DFT results

Task: estimate the GGA-PBEsol result for a 4-atom Re cluster on α-cristobalite SiO2(101) with 4.9 single silanols per nm² (lowest form found, unreacted with the surface) (remark: the same calculation in r2SCAN+rVV10 missed its lab check; may include a change of the surface itself; rests on an intact structure that is metastable against reacting with the surface; a cluster reacted with the surface in this method; the flat form isn't level).
Answer: energy released per atom when isolated adatoms aggregate into the cluster (positive if exothermic) 4.04 eV, detachment energy of one atom to an isolated adatom 6.24 eV, energy per metal atom referenced to the bulk phase of the metal 4.39 eV, per-atom atomisation energy of the adsorbed cluster into gas-phase atoms, leaving the clean slab 4.40 eV and fragmentation energy, N → 2 + 2 atoms, both fragments adsorbed 5.39 eV

Q: What does r2SCAN+rVV10 give for Mo(110)-supported Re4 cluster (best structure from the search, no reaction with the substrate) (remark: this method missed its lab check)?
A: The energy released per atom when isolated adatoms aggregate into the cluster (positive if exothermic) is 0.35 eV, the detachment energy of one atom to an isolated adatom is 0.77 eV, the energy per metal atom referenced to the bulk phase of the metal is 1.11 eV, the per-atom atomisation energy of the adsorbed cluster into gas-phase atoms, leaving the clean slab is 6.85 eV and the fragmentation energy, N → 2 + 2 atoms, both fragments adsorbed is 1.15 eV.

Task: estimate the rev-vdW-DF2 result for a 4-atom Zn cluster on bare Ge(100), with buckled dimers (p(2×2)) (lowest form found, unreacted with the surface) (remark: the same calculation in r2SCAN+rVV10 missed its lab check; may include a change of the surface itself).
Answer: energy released per atom when isolated adatoms aggregate into the cluster (positive if exothermic) 0.09 eV, detachment energy of one atom to an isolated adatom 0.04 eV, energy per metal atom referenced to the bulk phase of the metal 0.15 eV, per-atom atomisation energy of the adsorbed cluster into gas-phase atoms, leaving the clean slab 0.95 eV and fragmentation energy, N → 2 + 2 atoms, both fragments adsorbed 0.27 eV

Task: estimate the r2SCAN+rVV10 result for a 6-atom Zn cluster on Ru(0001), with a quarter layer of O in hcp hollows (2×2) (lowest form found, unreacted with the surface) (remark: this method missed its lab check; a larger cell may hold a lower, longer shape; rests on an intact structure that is metastable against reacting with the surface; the slab's magnetism may be an artefact).
Answer: energy released per atom when isolated adatoms aggregate into the cluster (positive if exothermic) 0.29 eV, detachment energy of one atom to an isolated adatom 0.45 eV, energy per metal atom referenced to the bulk phase of the metal -0.08 eV, per-atom atomisation energy of the adsorbed cluster into gas-phase atoms, leaving the clean slab 1.77 eV, fragmentation energy, N → 4 + 2 atoms, both fragments adsorbed 0.46 eV and fragmentation energy, N → 3 + 3 atoms, both fragments adsorbed 0.74 eV